Simulation summary

- a-HfO2 (6.7 OH/nm²) after dissociative adsorption of WCl5 into WCl4* and Cl*, reaction WCl4* + H2 → WHCl3* + HCl, 1.19 nm² supercell: optB88-vdW//r2SCAN+rVV10 (remark: not checked against measurements; one patch of a glass that a learned potential made) activation barrier from the adsorbed state 1.23 eV, ETS − E(separated reactants) 1.19 eV, reaction energy from the separated reactants to the adsorbed products 0.93 eV, net reaction energy with reactants and products at infinite separation 1.43 eV, energy of desorption of the volatile product 0.49 eV
- H/O/TiN(111) with a full O layer on the next-layer N sites and an H:O ratio of 1:3, H sitting on O, reaction O-H* + Ru(cymene)(chd) → O-Ru(cymene)(chd·H)* (Ru(cymene)(chd) = (1,3-cyclohexadiene)(p-cymene)ruthenium), 0.93 nm² supercell: rev-vdW-DF2//r2SCAN+rVV10 (remark: r2SCAN+rVV10 missed its lab check on barriers; a higher saddle may lie on the way; crowded by its periodic images) activation barrier from the adsorbed state 1.32 eV, ETS − E(separated reactants) 0.14 eV